| formula | space group | theory | result |
|---|---|---|---|
| hexagonal Sc3NiPd2Sn3 | No. 189 | DFT-r2SCAN | ⟨q_Bader⟩(Sc) 1.58 e; ⟨q_Bader⟩(Ni) -0.84 e; ⟨q_Bader⟩(Pd) -1.47 e; ⟨q_Bader⟩(Sn) -0.32 e |
| monoclinic PbTiV2O8 | No. 9 | DFT-r2SCAN | ⟨q_Bader⟩(Pb) 1.56 e; ⟨q_Bader⟩(Ti) 2.41 e; ⟨q_Bader⟩(V) 2.27 e; ⟨q_Bader⟩(O) -1.06 e |
| HfPt5Si | P4/mmm | DFT-r2SCAN | ⟨q_Bader⟩(Hf) 2.03 e; ⟨q_Bader⟩(Pt) -0.70 e; ⟨q_Bader⟩(Si) 1.47 e |
| RhAu2Zn8 | C2/m | DFT-r2SCAN | ⟨q_Bader⟩(Rh) -0.83 e; ⟨q_Bader⟩(Au) -0.90 e; ⟨q_Bader⟩(Zn) 0.33 e |